First-principles data

Task: estimate the r2SCAN meta-GGA result for the (0 1 0) face of Co-Pt-Ni compound CoPt2Ni3 (Cm, no. 8) (6.6 Å thick film).
Answer: mean distance to the nearest neighbour 2.461 Å, distance between the film's outermost nuclei 5.244 Å and shortest distance between two atoms 2.393 Å

Q: What does HSE06 hybrid DFT give for the (11-20) face of Al2NP (R3m, no. 160) (6.9 Å thick film)?
A: The calculated band gap is 2.2 eV.

Q: What does r2SCAN meta-GGA give for Pb substituting for Ag in CaAg2C2O6 (R-3) (1 in 8)?
A: The mean distance from the doped site to its 3 nearest neighbours is 2.353 Å and the change in volume per atom is 2.330 %.

Q: What does r2SCAN+D3(BJ) give for the hafnium niobium telluride HfNb2Te6 (C2/m, no. 12)?
A: The volume is 27 Å³/atom.

Q: What does r2SCAN meta-GGA give for a neutral Pd-on-Ag antisite in Pd3AgCu2 (P-3m1) (54-atom cell)?
A: The density of states within about 0.4 eV of the Fermi level is 0.518 states/eV per atom.

Task: estimate the DFT (PBEsol) result for Mn substituting for Ti in Hf2Nb2TiC5 (R3m) (1 in 4).
Answer: substitution energy 3.0 eV

Task: estimate the HSE06 hybrid DFT result for Se substituting for I in Li3ClI2 (Imm2) (1 in 10).
Answer: substitution energy 2.0 eV

Task: estimate the DFT (PBEsol) result for the Ba-Sc-Bi compound Ba3Sc2Bi4 (C2/m, no. 12) (remark: doubtful: the gap is so narrow that the bands may be inverted).
Answer: hole mass (harmonic mean over directions) 0.413 m_e

Task: estimate the r2SCAN+D3(BJ)-ATM result for K3ScTa2O9 (P-3m1).
Answer: density of states within about 0.4 eV of the Fermi level 0.550 states/eV per atom

Q: What does r2SCAN meta-GGA give for the (0 0 1) face of Ti-Nb compound TiNb2 (Cmcm, no. 63) (9.5 Å thick film)?
A: The surface energy is 2.0 J/m2.

Task: estimate the r2SCAN meta-GGA result for Al on the Si site (next to 1 Ge, 4 Si and 5 W) in WGeSi (P4mm, no. 99) (1 out of 16).
Answer: density of states within about 0.4 eV of the Fermi level 0.183 states/eV per atom

Task: estimate the r2SCAN meta-GGA result for Co on the Ru site (next to 4 Mo, 4 Ni and 4 Ru) in Mo-Ru-Ni compound MoRu4Ni3 (Pmm2, no. 25) (1 out of 16).
Answer: substitution energy 0.4 eV

Task: estimate the HISS result for a 2D form of Ga6Se5S (remark: doubtful).
Answer: electron affinity 3.3 eV

Q: What does N12-SX give for Te on the S site (next to 3 Zr) in a sheet of hafnium zirconium sulfide HfZr3S8 (1 out of 24)?
A: The ionization potential is 6.7 eV.

Q: What does HSE06 hybrid DFT give for Hf substituting for Al (site 2 of 2) in CaAl2O4 (P21/m) (1 in 8) (remark: doubtful)?
A: The substitution energy is 3.2 eV.

Q: What does MACE-MPA-0 (machine-learned potential) give for the Mo-Cu-Pt compound Mo6CuPt (Pm-3, no. 200)?
A: The volume is 15 Å³/atom.